First-principles data

crystal & space group & theory & volume [Å³/atom] \\
\hline
CuPt-ordered In$_{0.5}$Ga$_{0.5}$Sb & - & PET-OMAD-S (machine-learned potential) & 31.6 \\
tetragonal Ni$_2$InBi$_3$ & No. 132 & PET-OMat-S (machine-learned potential) & 23.6 \\
tetragonal TiNbCo$_4$Al$_2$ & No. 123 & DFT (PBEsol) & 12.4 \\
tetragonal Ba$_2$Sr$_2$Bi$_2$S & No. 139 & PET-OMat-S (machine-learned potential) & 41.1 \\